When a Bi-on-W substitution (Bi<sub>W</sub>) (site 1 of 2) in W<sub>4</sub>MoN<sub>5</sub> (P-6m2, No. 187) (1 out of 16) is calculated with DFT-PBEsol (remark: doubtful), the ΔE<sub>sub</sub> is 1.36 eV. We ran DFT-r2SCAN on SrCa<sub>2</sub>In<sub>4</sub>O<sub>9</sub> (R32, No. 155) (remark: doubtful: the cell and its end members may not have kept one structure) and found that its E<sub>mix</sub> (ref. Sr<sub>3</sub>In<sub>4</sub>O<sub>9</sub> and Ca<sub>3</sub>In<sub>4</sub>O<sub>9</sub>, both R32) is -3.860 meV/atom. When Ti<sub>4</sub>VN<sub>4</sub>(001) surface (I4/m, No. 87) (6.3 Å thick film) is calculated with DFT (LDA), the D(E) averaged from about 0.2 eV below to about 0.2 eV above E<sub>F</sub> is 0.677 states/eV per atom and the largest on-site spin moment is 0.009 μB. We ran DFT-PBEsol on a neutral Cu monovacancy (V<sub>Cu</sub>) (6-fold site) in copper iron diselenide (P-42m, No. 111) (32-atom supercell) and found that its mean outward NN displacement Δr around the defect is -0.022 angstrom and its largest displacement of a host atom is 0.062 angstrom.